MgYZn2In in #22
functional: hybrid DFT (HSE06)
V/N: 21 Å^3/atom

SrYAl4 in #216
functional: DFT (PBEsol)
N(E) within ~0.2 eV of E_F: 0.573 states/eV per atom
Hill-averaged shear modulus G_H: 50.70 GPa
polycrystalline Young's modulus (Hill): 121.5 GPa
elastic tensor component C11: 136.7 GPa
elastic tensor component C12: 32.19 GPa
elastic tensor component C44: 49.69 GPa

ZrPdAuSn in F-43m, on the lattice of ZrPdCuSn
functional: DFT (r2SCAN)
avg. NN distance r_NN: 2.818 Å
mean distance between the gold site and the 8 closest atoms: 2.818 Å

CdMg2Zn2STe4 in #8
functional: DFT (PBEsol)
E_form: -0.6 eV/atom

germanium(II) telluride (GeTe) in #63
functional: rev-vdW-DF2
E_form: 0.0 eV/atom
expt.: GeTe (R3m): formation enthalpy = -32.64 kJ/mol (298 K)

Ag2In in #8
functional: PET-OMat-S (machine-learned potential)
V/N: 20 Å^3/atom

CaPd3B in #99
functional: DFT (PBEsol)
elastic tensor component C33: 193.4 GPa
elastic tensor component C44: 8.80 GPa
Poisson's ratio ν_H in the Hill approximation: 0.410

PdCd2Au in Fmmm
functional: TM
remark: doubtful: the cell and its end members may not have kept one structure
formation energy referenced to the I4/mmm phases of PdAu3 and PdCd3: -108.4 meV/atom

CrMoSi4C6 in #156
functional: MACE-MPA-0 (machine-learned potential)
E_form: 0.0 eV/atom

YPd2Al in #194, P = 6 GPa
functional: HSE12
N(E) within ~0.2 eV of E_F: 0.421 states/eV per atom

Ga2AlBN4 in #111
functional: DFT (r2SCAN)
wavenumber of the lowest-lying optical phonon at the Brillouin zone centre (negative if imaginary): 207.1 cm⁻¹

TiNiGe in #62, ε_[010] = +1%, uniaxial
functional: DFT (PBEsol)
strain energy E_s: 0.771 meV/atom
longitudinal stress in uniaxial tension (+) or compression (−): 1.835 GPa